| Crystal | System | Method | Remark | Ionic polarization calculated from formal charges [μC cm⁻²] |
|---|---|---|---|---|
| perovskite CaTiO3 with 1 Zn for Ca in 8 formula units | stress-free, space group Pm, pseudocubic axes a ≤ b ≤ c | DFT-PBEsol | not checked against measurements; the perovskite cell's tilts and polarity may come from its cation order; the cell is polar, so this may be a frozen ferroelectric's response; includes local shifts around the defects | 26.6 |